DFT results

When the band of the symmetric Si-Cl stretch of Cl bonded to Si (mixed with the Si-Si stretch of SiH bonded to two Cl and Si; one mode per cell) at the reacting site after the step SiH2Cl2(g) → SiHCl2* + H* (at the two atoms of one dimer (bare Si and bare Si)) on clean Si0.25Ge0.75(001)-2×1 (computational cell 2.5 nm² in area) is calculated with GGA-PBEsol (remark: the product may have lower forms), the harmonic wavenumber is 521 cm-1.

When the nitrogen interstitial neighboring the nitrogen interstitial in diamond cubic Si (charge 0, C2h symmetry, local vibrational mode: the 5th highest of 8, mostly of atoms other than the defect's N and N) is calculated with r²SCAN, the harmonic wavenumber is 613 cm-1 and the harmonic wavenumber (¹⁵N in place of ¹⁴N at both of the defect's N) is 612 cm-1.

We ran ωB97X-D3(BJ) on gaseous AlBrI2⁻ (doublet, anion of: bromodiiodoaluminium) and found that its harmonic wavenumber (mode 1 of 6 in ascending order) is 58 cm-1, its harmonic wavenumber (mode 2 of 6 in ascending order) is 66 cm-1, its harmonic wavenumber (mode 3 of 6 in ascending order) is 101 cm-1, its harmonic wavenumber (mode 4 of 6 in ascending order) is 268 cm-1, its harmonic wavenumber (mode 5 of 6 in ascending order) is 332 cm-1 and its harmonic wavenumber (mode 6 of 6 in ascending order) is 366 cm-1.

When the hydrogen interstitial neighboring a silicon dopant on an arsenic site in zinc-blende GaAs (charge 0, nearly C3v symmetry, local vibrational mode: the highest of 6, mainly a stretch of Si-H) is calculated with HSE06 at r2SCAN's lattice (remark: rough, as the stretch pulls hard on its neighbours), the harmonic wavenumber (64-site cell, one k-point) is 2179 cm-1.

When the band of the torsion of OH bonded to Hf (one mode per cell) at the reacting site before the step Hf-O-H* + SiCl4 → Hf-O-SiCl3* + HCl (earlier: HfCl4 binds at O-H and loses Cl as HCl, then H2O replaces the grafted group's Cl with OH, releasing HCl (three times)) on α-cristobalite SiO2(101) with 4.9 single silanols per nm² (1.6 nm² cell) is calculated with rev-vdW-DF2 (remark: such values missed their lab check in r2SCAN+rVV10; less sure, as it couples to atoms that were held), the harmonic wavenumber is 419 cm-1.

We ran r²SCAN on a nitrogen dopant on an oxygen site neighboring an indium dopant on a hafnium site in m-HfO₂ (charge +4, at a 3-fold site of O, C1 symmetry, local vibrational mode: the 2nd highest of 3, mainly a stretch of O-N) (remark: its lab check passed, but had no case like this; the structure may be metastable in r2SCAN) and found that its harmonic wavenumber is 1173 cm-1, its harmonic wavenumber (¹⁵N in place of ¹⁴N at the defect's N) is 1148 cm-1 and its harmonic wavenumber (¹⁸O in place of ¹⁶O at an O 1.29 Å from the defect's N) is 1151 cm-1.

We ran HSE06 at r2SCAN's lattice on a vacancy on the indium sublattice neighboring a nitrogen dopant on an oxygen site in InGaZnO₄ (indium gallium zinc oxide) (P2/m) (Ga and Zn ordered in rows, charge +4, C1 symmetry, local vibrational mode: the 3rd highest of 5, mainly a stretch of O-N) (remark: its lab check passed, but had no case like this; the structure may be metastable in r2SCAN) and found that its harmonic wavenumber is 1104 cm-1.

We ran RPBE on the hydrogen interstitial neighboring the hydrogen interstitial in 2H-WSe₂ (2H polytype, at the measured lattice, charge 0, Ci but nearly C2h symmetry, local vibrational mode: the 3rd highest of 5, mainly a rattling of the whole H2 molecule) and found that its harmonic wavenumber is 629 cm-1.

We ran rev-vdW-DF2 on the band of the N-H stretch of weakly hydrogen-bonded NH bonded to two Si (mixed with the antisymmetric N-H stretch of NH2 bonded to Hf and Si; one mode per cell) at the reacting site after the step N-H* + Hf(NMe2)4 → N-Hf(NMe2)3* + HNMe2 on β-phase Si₃N₄ (0001) surface with areal densities of 6.0 NH₂/nm² and 6.0 NH/nm² (computational cell 1.5 nm² in area) (remark: such values missed their lab check in r2SCAN+rVV10; the product may have lower forms) and found that its harmonic wavenumber is 3410 cm-1.

We ran r2SCAN+rVV10 on a gain peak (mostly the Si-H stretch of SiH bonded to Ge and two Si) in the infrared difference spectrum (after less before, reacting groups only, field normal to the surface, 20 cm-1 line width) of the step GeH4(g) → GeH3* + H* (at the two atoms of one dimer (bare Si and bare Si)) on clean Si0.75Ge0.25(001)-2×1 (2.4 nm² cell) (remark: the product may have lower forms) and found that its harmonic wavenumber is 2156 cm-1.

When a carbon dopant on an aluminum site in α-Al₂O₃ (R3̄c) (charge +3, C1 but nearly C3 symmetry, local vibrational mode: the 3rd highest of 3, mostly of atoms other than the defect's C) is calculated with r²SCAN (remark: its lab check passed, but had no case like this), the harmonic wavenumber is 1046 cm-1.

We ran ωB97X-D3(BJ) on gaseous LaCl2I⁻ (doublet, anion of: dichloroiodolanthanum) and found that its harmonic wavenumber (mode 2 of 6 in ascending order) is 45 cm-1, its harmonic wavenumber (mode 3 of 6 in ascending order) is 59 cm-1, its harmonic wavenumber (mode 4 of 6 in ascending order) is 163 cm-1, its harmonic wavenumber (mode 5 of 6 in ascending order) is 278 cm-1 and its harmonic wavenumber (mode 6 of 6 in ascending order) is 290 cm-1.

We ran ωB97X-D3(BJ) on gaseous AlClI⁻ (singlet, anion of: chloroiodoaluminium) and found that its harmonic wavenumber (mode 1 of 3 in ascending order) is 103 cm-1, its harmonic wavenumber (mode 2 of 3 in ascending order) is 247 cm-1 and its harmonic wavenumber (mode 3 of 3 in ascending order) is 375 cm-1.

When a vacancy of Si next to interstitial H in 4H-SiC (P63mc) (4H polytype, charge -2, C1 but nearly Cs symmetry, local vibrational mode: the 3rd highest of 3, a bend or wag of H across its bond to C) is calculated with HSE06 at r2SCAN's lattice (remark: may lie within the host's longitudinal optical band), the harmonic wavenumber is 1005 cm-1.

We ran r2SCAN+rVV10 on the band of the antisymmetric Ga-F stretch of F bonded to two Ga (mixed with the skeletal bend at Ga bonded to two F and three O; 4 modes per cell) on fluorinated β-Ga2O3(010), with 2.9 terminal F and 8.7 bridging F per nm² (1.4 nm² cell) (remark: such values missed their lab check in r2SCAN+rVV10; noisy force constants) and found that its harmonic wavenumber (intensity-weighted mean) is 549 cm-1.

We ran r2SCAN+rVV10 on a gain peak (mostly the scissor of NH2 bonded to Al) in the infrared difference spectrum (after less before, reacting groups only, field normal to the surface, 20 cm-1 line width) of the step N-H* + HfCl4 → N-HfCl3* + HCl on AlN(101̄0) passivated with one NH₂ group on every outermost Al and one H atom on every outermost N (computational cell 0.9 nm² in area) (remark: noisy force constants; the product may have lower forms) and found that its harmonic wavenumber is 1592 cm-1.

When the band of the O-H stretch of OH bonded to Ga (one mode per cell) at the reacting site after the step H2O(g) → OH* + H* (at two bonded surface atoms (bare Ga and bare N)) on clean GaN(10-10) (computational cell 1.3 nm² in area) is calculated with r2SCAN+rVV10 (remark: the product may have lower forms), the harmonic wavenumber is 3751 cm-1, the anharmonic wavenumber (Morse estimate) is 3562 cm-1 and the harmonic wavenumber with D in place of H is 2731 cm-1.

When the hydrogen interstitial neighboring a gallium dopant on an indium site in cubic In₂O₃ (charge +1, C1 symmetry, local vibrational mode: the highest of 4, mainly a stretch of O-H) is calculated with r²SCAN (remark: rough, as the stretch pulls hard on its neighbours), the harmonic wavenumber is 3375 cm-1, the harmonic wavenumber (D in place of the defect's H) is 2456 cm-1 and the harmonic wavenumber (¹⁸O in place of ¹⁶O at an O 0.98 Å from the defect's H) is 3364 cm-1.

When the hydrogen interstitial neighboring a tantalum dopant on a zirconium site in m-ZrO₂ (charge 0, C1 symmetry, local vibrational mode: the highest of 3, mainly a stretch of Ta-H) is calculated with RPBE at r2SCAN's lattice, the harmonic wavenumber is 1791 cm-1.

We ran ωB97X-D3(BJ) on gaseous ZrOCl⁻ (singlet, anion of: chlorooxozirconium) and found that its harmonic wavenumber (mode 1 of 3 in ascending order) is 155 cm-1, its harmonic wavenumber (mode 2 of 3 in ascending order) is 330 cm-1 and its harmonic wavenumber (mode 3 of 3 in ascending order) is 935 cm-1.

We ran ωB97X-D3(BJ) on gaseous Cr(OH)⁻ (quintet, anion of: hydroxochromium) and found that its harmonic wavenumber (mode 1 of 3 in ascending order) is 551 cm-1, its harmonic wavenumber (mode 2 of 3 in ascending order) is 588 cm-1 and its harmonic wavenumber (mode 3 of 3 in ascending order) is 3859 cm-1.

We ran rev-vdW-DF2 on the band of the S-C stretch of CH2 bonded to C and S (mixed with the skeletal bend at CH2 bonded to C and S; one mode per cell) at the reacting site after the step EtSH → SEt* + H* (EtSH dissociates at a bond to H) on bare cobalt (0001) substrate (computational cell 0.8 nm² in area) (remark: such values missed their lab check in r2SCAN+rVV10; the product may have lower forms) and found that its harmonic wavenumber is 584 cm-1.

We ran ωB97X-D3(BJ) on gaseous [(LiI)2]⁺ (doublet, rearranged, cation of: lithium iodide dimer) and found that its harmonic wavenumber (mode 1 of 6 in ascending order) is 91 cm-1, its harmonic wavenumber (mode 2 of 6 in ascending order) is 127 cm-1, its harmonic wavenumber (mode 3 of 6 in ascending order) is 261 cm-1, its harmonic wavenumber (mode 4 of 6 in ascending order) is 282 cm-1, its harmonic wavenumber (mode 5 of 6 in ascending order) is 372 cm-1 and its harmonic wavenumber (mode 6 of 6 in ascending order) is 385 cm-1.

We ran ωB97X-D3(BJ) on gaseous Ta(O)H2 (name: dihydridooxotantalum) and found that its harmonic wavenumber (mode 1 of 6 in ascending order) is 481 cm-1, its harmonic wavenumber (mode 2 of 6 in ascending order) is 579 cm-1, its harmonic wavenumber (mode 3 of 6 in ascending order) is 711 cm-1, its harmonic wavenumber (mode 4 of 6 in ascending order) is 1055 cm-1, its harmonic wavenumber (mode 5 of 6 in ascending order) is 1840 cm-1 and its harmonic wavenumber (mode 6 of 6 in ascending order) is 1862 cm-1.